crystal & case & theory & remark & activation energy relative to the separately adsorbed reactants [eV] \\
\hline
reaction of adsorbed MoF with adsorbed H to give adsorbed Mo and adsorbed HF on the (111) surface of molybdenum & - & r2SCAN+rVV10//rev-vdW-DF2 & the same calculation in rev-vdW-DF2 missed its lab check; the saddle is only one stage's, and another may be higher; DFT didn't follow the whole path & 2.19 \\
the reaction CH3CH2C(O)CHCHCHCH* + O* → CH3CHC(O)CHCHCHCH* + OH* on Ni(111) & - & RPBE//rev-vdW-DF2 & the barrier may be too low, as DFT didn't follow the whole path & 0.75 \\
reaction of adsorbed cyclo[C(CH$_2$CH$_3$)CH(O)CHCHCHCH] with adsorbed O to adsorbed cyclo[C(CH$_2$CH$_2$)CH(O)CHCHCHCH] and OH on Ru(10$\bar{1}$1) & - & optB88-vdW//rev-vdW-DF2 & the same calculation in rev-vdW-DF2 missed its lab check & 1.48 \\
formation of Co(TMEDA)Cl* and Al(C$_2$H$_5$)$_2$Cl* from Co(TMEDA)Cl$_2$* and Al(C$_2$H$_5$)$_2$* over Al/Co-terminated CoAl(110) & tmeda: tetramethylethylenediamine & RPBE//rev-vdW-DF2 & may include the slab's own magnetism; only an estimate, as no saddle converged & 0.91 \\
the reaction Rh(MeCp)* + O* → Rh* + cyclo[C(CH3)(O)CHCHCHCH]* on Rh(211) & - & r2SCAN+rVV10//rev-vdW-DF2 & the same calculation in rev-vdW-DF2 missed its lab check; the saddle is only one stage's, and another may be higher; a much lower path may exist; DFT didn't follow the whole path; the slab's lower magnetic state isn't used & 2.24 \\
ScHI$_2$ + H → ScI$_2$ + H$_2$ reaction with all species adsorbed on Al/Sc-terminated Al$_3$Sc(111) & - & RPBE//rev-vdW-DF2 & the saddle is only one stage's, and another may be higher; DFT didn't follow the whole path & 0.75 \\
CHCCHC* + O* → CCHCC* + OH* step on the (0001) surface of Co & - & r2SCAN+rVV10//rev-vdW-DF2 & the same calculation in rev-vdW-DF2 missed its lab check; its magnetic state may differ from rev-vdW-DF2's & 1.49 \\
reaction Mo(N(CH3)2)2* + H* → Mo(N(CH3)2)* + HN(CH3)2* on Si-terminated hexagonal MoSi2(10-11) & - & optB88-vdW//rev-vdW-DF2 & the same calculation in rev-vdW-DF2 missed its lab check; a lower path, on which other bonds change too, may exist & 1.62 \\
the reaction Al(CH3)2* + WF6* → Al(CH3)2F* + WF5* on W(110) & - & rev-vdW-DF2 & this method missed its lab check; an adsorbed state has a lower form, perhaps behind a barrier; only an estimate, as no saddle converged; the top lies below the separated reactants or products & -0.12 \\
step NH$_3$* + I* → NH$_2$* + HI* on the Al-terminated (001) facet of the θ phase of CuAl$_2$ & - & RPBE//rev-vdW-DF2 & the barrier may be too low, as DFT didn't follow the whole path; a lower minimum lies just before the saddle & 1.71 \\
reaction AlH(CH$_3$)$_2$F* + RhF$_5$* → Rh(CH$_3$)F$_5$* + AlH(CH$_3$)F* on the Al/Rh-terminated RhAl(110) surface & - & r2SCAN+rVV10//rev-vdW-DF2 & the same calculation in rev-vdW-DF2 missed its lab check; a pose with a barely broken bond is lower; only an estimate, as no saddle converged; the top lies below the separated reactants or products & 0.77 \\
the reaction Co(CH2CHCH2)* + H* → Co* + CH3CHCH2* on Si-terminated CoSi2(111) & - & optB88-vdW//rev-vdW-DF2 & the same calculation in rev-vdW-DF2 missed its lab check; the saddle is only one stage's, and another may be higher; DFT didn't follow the whole path & 1.22 \\